When Pb3SeTe2 (No. 139) (P = 3 GPa) is calculated with r2SCAN meta-GGA, the volume is 31.3 Å³/atom.